With r2SCAN on r2SCAN+rVV10 geometries, we obtain for a slab model of the orthorhombic Pca21 HfO₂ (011) surface (free-standing, 8 cation layers) (polar axis c, at +3% biaxial strain, bare, faces named by its polarization as cut) (remark: not checked against measurements; the film left that phase as it relaxed, and what it became depends on the search) a (E_slab − N·E_bulk)/(2A), with E_bulk at the same strain as the slab of 1.511 J/m², an energy with respect to strain-free monoclinic bulk (P21/c) of 581.6 meV per cation and a vacuum level difference between the polar faces (positive minus negative) of 0.00 eV.
With r2SCAN+rVV10, we obtain for a free-standing (112) film of 8 cation layers cut from tetragonal (P42/nmc) Hf0.5Zr0.5O2 (indexed on a 3.6 × 3.6 × 5.2 Å cell, Hf and Zr in alternate planes, with 1 × (O replaced by 2 F) on each face per 37 Å² cell) (remark: not checked against measurements; the film left that phase as it relaxed, and what it became depends on the search) an excess energy normalised to surface area, averaged over both sides, taking the crystal and free HF and H₂O at 0 K as zero of 0.367 J/m², a relative energy ΔE with the bulk m-phase (P21/c) and isolated HF and H₂O at 0 K as reference states of 199.9 meV per cation and an absolute difference in E_vac between the top and bottom surfaces of 0.00 eV.